First-principles data

WSi2 (I4/mmm), B trapped at a vacancy of W, B next to 4 Si and 3 W
functional: r2SCAN meta-GGA
d_min(B-Si): 1.96 angstrom
d_min(B-W): 2.44 angstrom
distance from B to the nearest occupied ideal Si lattice site: 1.66 angstrom
distance from B to the nearest W vacancy: 2.6 angstrom

interstitially B-doped (113) twin boundary of C54-TiSi₂, 1.4 solutes/nm², a < b < c setting
functional: r2SCAN meta-GGA
closest B-Si approach: 2.00 angstrom
closest B-Ti approach: 2.41 angstrom
Q_Bader of solute B: -1.94 e
change in grain boundary normal expansion with respect to the clean boundary: 0.00 angstrom